First-principles data

According to PBEsol, interstitial H at the (11-21) twin boundary in TaN with the WC structure (0.66 nm² per solute atom) (remark: not checked against measurements) has an interstitial segregation energy from bulk TaN at the lowest-energy segregation site (negative if exothermic) of -0.14 eV.